First-principles data

At the HSE12s level, a neutral niobium vacancy defect (8-fold site) in Nb2Te3 (P2_1/m) (30 atoms/cell) shows a mean density of states in a window of roughly ±0.4 eV centred on EF of 0.387 states/eV per atom.
At the vdW-DF3-opt1 level, a neutral lanthanum vacancy defect (14-fold site) in La5Ag2Zn (I4/mcm) (32 atoms/cell) shows a mean density of states in a window of roughly ±0.4 eV centred on EF of 1.222 states/eV per atom.